Crystal & System & Theory & Remark & Quadrupole coupling C_Q of ⁶⁷Zn [MHz] & Field-gradient asymmetry η \\
\hline
InGaZnO$_4$ in the amorphous state & Zn atom (bonded to 4 O; 2.97 Å from the defect) at interstitial H (charge -1; as a hydroxyl; nearest metals Ga at 2.4 Å, Ga at 2.6 Å, Zn at 2.9 Å, In at 2.9 Å and Zn at 3.0 Å) & DFT (r2SCAN) & such values missed their lab check; a learned potential made the glass; it may ionize in a larger cell; metals trap two of the electrons, and in HSE06 such forms are almost never as stable as charge +1; includes a lasting rearrangement of the glass & 27.4 & 0.80 \\